Crystal & Case & Theory & Remark & V d-band center (minority spin, in the conduction band) relative to the valence band maximum [eV] & E − EV at the bottom of the minority-spin V d conduction-band level [eV] & top of the minority-spin V d level in the conduction band above the valence band edge [eV] & Occupancy of the minority-spin V d level in the conduction band [%] & Minority-spin V d conduction-band level weight on V [%] \\
\hline
4H-SiC (P63mc) with V on 6.25% of the Si sites (3.0×10²¹ cm⁻³) & periodic array of neutral dopants, site beside 4 C (quasi-cubic), at the undoped r2SCAN lattice, no spin-orbit coupling & TASK on r2SCAN geometries & not checked against measurements & 3.92 & 3.00 & 6.15 & 0.0 & 66 \\